Computed values

compound & space group & method & E_f [eV/atom] & experiment \\
\hline
Rb2As3 & Fmmm & r2SCAN & -0.55 & - \\
cobalt(III) sulfide (Co2S3) & R3 & r2SCAN & -0.37 & Co2S3 (phase not stated): formation enthalpy -51 kcal/mol (298 K) \\